Compound	Symmetry	Functional	Remark	Result
Ir7Cu	Fm-3m, cubic	r2SCAN meta-GGA	-	closest Ir–Cu contact distance 2.70 Å; minimum Ir–Ir interatomic distance 2.70 Å
C26H30Co2N16O6	P-1	r²SCAN+rVV10	-	C11 31.9 GPa; C12 14.5 GPa; C13 10.6 GPa; C22 43.8 GPa; C23 18.2 GPa; C33 22.1 GPa
Zr6SnSb	Amm2, orthorhombic	r2SCAN meta-GGA	-	average interband ε₂ between 800 and 2500 nm 41
platinum tetrafluoride	P2/c, monoclinic	r²SCAN+rVV10 shifted to the HSE06 gap	-	refractive index n at 3° from [100] (λ = 589 nm) 1.74; nb(589 nm) 1.80; refractive index n for 589 nm light polarised almost normal to the a–b plane 1.90
Tl2TiS4	Pbca	r²SCAN+rVV10	-	titanium electric field gradient (Vzz) -3.04 ×10²¹ V/m²; Ti quadrupolar asymmetry parameter ηQ 0.93; magnitude of the Ti quadrupole coupling constant 18.2 MHz; highest Ti NQR frequency 3.53 MHz
BaSr2OsO6(O2)	P2/m, monoclinic	r2SCAN meta-GGA	-	VB1–VB2 splitting 0.13 eV
Mg14ZnFeO16	Pmmm	r²SCAN+U	-	C11 311 GPa; C12 102 GPa; C13 103 GPa; C22 302 GPa; C23 99.0 GPa; C33 300 GPa
Cs3K3PbI8	R-3m	r²SCAN+rVV10	-	Bader volume averaged over Cs sites 41.1 Å^3; Bader volume averaged over K sites 23.3 Å^3; Bader volume averaged over Pb sites 27.4 Å^3; Bader volume averaged over I sites 59.4 Å^3
Li3MoCl6	P-31c, trigonal	r²SCAN+U	-	closest Li–Cl contact distance 2.47 Å; closest Mo–Cl contact distance 2.47 Å
Cs2AgCuBr4	Fddd	r²SCAN+rVV10	-	closest Cu–Br contact distance 2.51 Å; closest Ag–Br contact distance 2.66 Å; closest Cs–Br contact distance 3.50 Å
NiCo2MnTe6	R3, rhombohedral	r2SCAN meta-GGA	-	formation energy per atom -0.16 eV/atom
RbGaUBr6	P-31c, trigonal	r²SCAN+U	-	opposite-spin valence band edge below the VBM 0.26 eV; energy of the other spin channel's band edge above the conduction band minimum 0.99 eV
Cs2NiAs2	Cmcm, orthorhombic	r²SCAN+rVV10	-	closest Ni–As contact distance 2.34 Å; closest Cs–Ni contact distance 3.37 Å; closest Cs–As contact distance 3.59 Å
Zr2TaFe	P4mm, tetragonal	r2SCAN meta-GGA	-	net magnetization 0.33 μ_B/atom
ScNi3Zn2	P6/mmm, hexagonal	r2SCAN meta-GGA	-	imaginary part of the dielectric constant due to interband transitions at 0.5 eV 95; imaginary part of the dielectric constant due to interband transitions at 0.75 eV 35; imaginary part of the dielectric constant due to interband transitions at 1 eV 42; imaginary part of the dielectric constant due to interband transitions at 1.25 eV 38; imaginary part of the dielectric constant due to interband transitions at 1.5 eV 29; imaginary part of the dielectric constant due to interband transitions at 2 eV 12
tetragonal Pt2MnGa	-	r2SCAN meta-GGA	-	bare plasma frequency ωpl 6.06 eV; RMS Fermi velocity 8.63 ×10⁵ m/s; product of resistivity and mean free path 12.5 ×10⁻¹⁶ Ω m²; smallest intraband plasma frequency 4.68 eV; highest plasma frequency ωp in any direction 8.14 eV; resistivity–mean free path product along the best axis 6.59 ×10⁻¹⁶ Ω m²
Pu2TcIn	P4/mmm, tetragonal	r2SCAN meta-GGA	-	bare plasma frequency ωpl 3.46 eV; RMS Fermi velocity 3.04 ×10⁵ m/s; product of resistivity and mean free path 14.0 ×10⁻¹⁶ Ω m²; smallest intraband plasma frequency 1.45 eV; highest plasma frequency ωp in any direction 4.11 eV; resistivity–mean free path product along the best axis 10.1 ×10⁻¹⁶ Ω m²
Sc2SeBr2	R-3m	r²SCAN+rVV10	-	bare plasma frequency ωpl 3.11 eV; RMS Fermi velocity 4.24 ×10⁵ m/s; product of resistivity and mean free path 24.5 ×10⁻¹⁶ Ω m²; smallest intraband plasma frequency 0.34 eV; highest plasma frequency ωp in any direction 3.81 eV; resistivity–mean free path product along the best axis 16.4 ×10⁻¹⁶ Ω m²
Ag6NbF12	R-3, rhombohedral	r2SCAN meta-GGA	-	DOS at the Fermi level 0.35 per eV per atom
UAu2Si2	I4/mmm	r2SCAN meta-GGA	-	mean Bader charge on uranium atoms 1.61 e; mean Bader charge on gold atoms -0.84 e; mean Bader charge on silicon atoms 0.03 e
Cs3V2Cl9	P63/mmc	r²SCAN+U+rVV10	-	ab-plane effective electron mass 5.0 mₑ
ZnNiFe4O8	R3m, rhombohedral	HSE06 hybrid DFT	-	magnitude of the largest Fe magnetic moment within atomic spheres 4.01 Bohr magnetons; magnitude of the largest Ni magnetic moment within atomic spheres 1.69 Bohr magnetons; magnitude of the largest O magnetic moment within atomic spheres 0.32 Bohr magnetons
W2NiIr	Pmm2, orthorhombic	r2SCAN meta-GGA	-	total DOS at the Fermi energy calculated with SOC 0.62 per eV per atom; cohesion energy calculated with SO coupling 6.63 eV/atom
Ru2SbTe3	Pm, monoclinic	r2SCAN meta-GGA	-	ruthenium 4d density of states at the Fermi energy per eV per ruthenium atom 0.42; antimony 5s density of states at the Fermi energy per eV per antimony atom 0.013; antimony 5p density of states at the Fermi energy per eV per antimony atom 0.24; tellurium 5s density of states at the Fermi energy per eV per tellurium atom 0.008; tellurium 5p density of states at the Fermi energy per eV per tellurium atom 0.16
PaPuMoO6	P-31c	HSE06 hybrid DFT	-	theoretical bandgap 0.92 eV
Ca2Zn3In	Fmmm, orthorhombic	r2SCAN meta-GGA	-	Zn 3d PDOS per atom integrated over occupied states 10; EF-referenced center of mass of the occupied Zn 3d partial DOS -7.23 eV; In 5s PDOS per atom integrated over occupied states 1.6; EF-referenced center of mass of the occupied In 5s partial DOS -5.53 eV; In 5p PDOS per atom integrated over occupied states 3.5; EF-referenced center of mass of the occupied In 5p partial DOS -1.80 eV
V3Ru2Ga2	R-3m, rhombohedral	r2SCAN meta-GGA	-	DOS at the Fermi level 0.28 per eV per atom
Li5ScSn6	P2/m, monoclinic	r2SCAN meta-GGA	-	closest Li–Sn contact distance 2.94 Å; closest Sc–Sn contact distance 3.08 Å
NaPbCu2Cl6	P1, triclinic	r²SCAN+rVV10	-	mean atomic volume 22.2 Å³/atom
SrCa2Zn2Ga2	R-3m, rhombohedral	r2SCAN meta-GGA	metallic, and in good metals electrons carry most of the heat	electronic contribution to the thermal conductivity at 300 K (Wiedemann–Franz law) 17 W/(m·K); ratio of bulk modulus to shear modulus 1.32; longitudinal wave speed cL 4.11 km s⁻¹; transverse speed of sound 2.52 km s⁻¹; mean acoustic wave velocity 2.79 km s⁻¹; Debye temp. 282 K; lower limit of lattice thermal conductivity 0.59 W/(m·K)
BaIrAgIn2	P4/mmm, tetragonal	r2SCAN meta-GGA	-	mean atomic volume 28.1 Å³/atom
HfZrAu	P4/mmm, tetragonal	r2SCAN meta-GGA	-	volume-specific absorption cross-section σ_abs/V of a small sphere in H₂O (400–700 nm) 12 μm²/μm³; volume-specific absorption cross-section σ_abs/V of a small sphere in H₂O (700–1350 nm) 4.8 μm²/μm³